Computed values

Compound  Space group  Method  Remark  Result
Mo8Ga40C  R-3  r2SCAN  -  Mo 4d projected DOS at the Fermi level (states/eV per Mo atom) 0.67; Ga 4s projected DOS at the Fermi level (states/eV per Ga atom) 0.048; Ga 4p projected DOS at the Fermi level (states/eV per Ga atom) 0.25; C 2p projected DOS at the Fermi level (states/eV per C atom) 0.17
CaCu₁₀In  Pmmm  r2SCAN  -  density of states at the Fermi energy 0.35 per eV per atom
Al₂Au₆Ge  C2/m  r2SCAN  -  average Bader charge of Au -0.74 e; average Bader charge of Al 1.95 e; average Bader charge of Ge 0.52 e
Al₄As₄SeZn  R3m  r2SCAN shifted to the HSE06 gap  -  zero-frequency electronic refractive index 2.76; ion-clamped dielectric constant 7.64; real part of the complex refractive index at 589 nm 3.00; birefringence Δn at long wavelengths 0.018; refractive-index anisotropy at 589 nm 0.030; direct absorption onset at α = 1 μm⁻¹ 2.66 eV
Zr2Co2Au  P4/mbm  r2SCAN  -  nearest-neighbour spacing d(Co–Co) 2.35 Å; minimum zirconium–cobalt bond distance d_min 2.62 Å; minimum cobalt–gold bond distance d_min 2.82 Å
Fe₄GeZn  C2/m  r2SCAN  -  volume per atom 12.3 Å3/atom
Sr2Bi2O2Se3  C2/m  r2SCAN  -  average Bader charge of Sr 1.59 e; average Bader charge of Bi 1.36 e; average Bader charge of O -1.34 e; average Bader charge of Se -1.07 e
Ga₂Sc₅Sn  I4/mcm  r2SCAN  metallic, and in good metals electrons carry most of the heat  bulk/shear modulus ratio 1.60; longitudinal sound velocity 5.50 km s⁻¹; shear wave velocity 3.21 km s⁻¹; mean sound speed 3.56 km s⁻¹; Debye temperature θ_D 380 K; glass limit of κ_lat 0.85 W/mK
FeRhGa2  P4/mmm  r2SCAN  -  σ_abs/V for a small spherical nanoparticle in water at λ = 400–700 nm 14 μm²/μm³; σ_abs/V for a small spherical nanoparticle in water at λ = 700–1350 nm 3.7 μm²/μm³
Sr3IrC4  C2/m  r2SCAN  -  spectral reflectance R(λ) at 450 nm 34 %; spectral reflectance R(λ) at 550 nm 34 %; spectral reflectance R(λ) at 633 nm 33 %; spectral reflectance R(λ) at 650 nm 33 %
C₂H₈CoMoN₂O₄  P2₁/c  r2SCAN+rVV10  -  magnitude of the Mo quadrupole coupling constant 2.55 MHz; highest nuclear quadrupole resonance frequency of molybdenum 0.708 MHz
Cs₃Er₂HoS₆  C2/m  r2SCAN+rVV10  -  density of states effective mass for electrons 1.1 m0; effective density of states for electrons at T = 300 K 3e+19 cm^-3; CB1–CB2 separation 0.61 eV; hole eff. mass 0.96 m0; effective hole mass for density of states calculations 1.9 m0; valence band effective density of states N_v at 300 K 6.4e+19 cm^-3
AgClF  C2/c  r2SCAN  -  electron effective mass m* parallel to the reciprocal axis a* 0.31 m0; electron effective mass along b 0.43 m0; conduction-band effective mass along c 2.8 m0
PtSr  Pnma  r2SCAN  -  principal component of the electric field gradient at the strontium site -4.16 ×10²¹ V/m²; (V_xx − V_yy)/V_zz at the Sr site 0.10; magnitude of the Sr quadrupole coupling constant 30.7 MHz; highest nuclear quadrupole resonance frequency of strontium 5.11 MHz
Br₆GdLiNa₂  R3  r2SCAN+rVV10  -  ab-plane hole mass 4.0 m0; hole mass parallel to the c-axis 1.2 m0
beta-potassium bismuth disulfide  -  r2SCAN+rVV10  -  ab-plane hole mass 1.2 m0; hole mass parallel to the c-axis 16 m0
MgNiO₆Ti₂  R3  r2SCAN+U shifted to the HSE06 gap  -  RI at 589 nm (polarization ⊥ c) 2.26; refractive index for 589 nm light polarised parallel to the c-axis 2.10
Pd₄PtSn  Cmmm  r2SCAN  -  product of resistivity and electron mean free path along the least favourable axis 23.5 ×10⁻¹⁶ Ω m²
IrRu₃Y₂  R3̄m  r2SCAN  -  volume per atom 17.7 Å3/atom
CsGdO₈Se₂  P3̄  r2SCAN  -  spin splitting between the valence band edges 0.00 eV; absolute difference between majority- and minority-spin CBM energies 0.09 eV
Ca4Pd2Au5  P2/m  r2SCAN  -  real part of the dielectric function at 633 nm -4.1; imaginary permittivity ε″ at 633 nm 11
barium hexahydroxocuprate(II)  P2₁/c  r2SCAN  -  m_e* 28.00 m0
Ti8CO3  C2/m  r2SCAN  -  elastic modulus c44 151 GPa; elastic modulus c55 95.3 GPa; elastic modulus c66 94.5 GPa; elastic modulus c15 -3.5 GPa; elastic modulus c25 -42.7 GPa; elastic modulus c35 36.9 GPa
CuSn₂Ti  P4/nmm  r2SCAN  -  Ti 3d projected DOS at the Fermi level (states/eV per Ti atom) 1.72; Cu 3d projected DOS at the Fermi level (states/eV per Cu atom) 0.13; Sn 5s projected DOS at the Fermi level (states/eV per Sn atom) 0.037; Sn 5p projected DOS at the Fermi level (states/eV per Sn atom) 0.26
PSc₄Se₂Si  P2/m  r2SCAN  -  average Bader charge of Sc 1.65 e; average Bader charge of Si -1.90 e; average Bader charge of P -1.86 e; average Bader charge of Se -1.41 e
Al₂Ba₃Cu₂F₁₆  P2₁  r2SCAN+U  -  E_hull 0.0 meV per atom; density ρ 4.82 g/cc
CaO₅Ti₂  Cmcm  HSE06  -  calculated smallest valence-to-conduction band separation at the same k-point 4.73 eV; calculated band gap including spin-orbit coupling 4.69 eV
Br₂CsHg  I4̄2m  r2SCAN+rVV10  -  volume per atom 37.4 Å3/atom
BaO₆RhTe  P312  HSE06  -  max abs(m) in Rh atomic spheres 0.54 μ_B; max abs(m) in O atomic spheres 0.12 μ_B
Y5Sn  Cmmm  r2SCAN  -  maximum local spin magnetic moment μ_spin within a sphere 0.48 μ_B
BiSc₆Te₅  C2/m  r2SCAN+rVV10  -  imaginary part of the dielectric constant due to interband transitions at 0.5 eV 16; imaginary part of the dielectric constant due to interband transitions at 0.75 eV 6.1; imaginary part of the dielectric constant due to interband transitions at 1 eV 4.7; imaginary part of the dielectric constant due to interband transitions at 1.25 eV 4.9; imaginary part of the dielectric constant due to interband transitions at 1.5 eV 4.0; imaginary part of the dielectric constant due to interband transitions at 2 eV 5.0
Y3Ni2RhIn3  P-62m  r2SCAN  -  product of resistivity and electron mean free path along the least favourable axis 17.1 ×10⁻¹⁶ Ω m²